Calculated properties

Mn₃B₄ in No. 12 by PBEsol+DMFT → maximum long-time d-shell magnetic moment in the paramagnetic phase 1.514 Bohr magnetons, highest instantaneous on-site magnetic moment of the d electrons 2.358 Bohr magnetons, m*/m_band 3.903
MnPt₂Ni₅ in No. 47, nickel-site lithium (site 2 of 4), 1 of 20 replaced by PBEsol+DMFT → maximum long-time d-shell magnetic moment in the paramagnetic phase 3.591 Bohr magnetons, highest instantaneous on-site magnetic moment of the d electrons 3.751 Bohr magnetons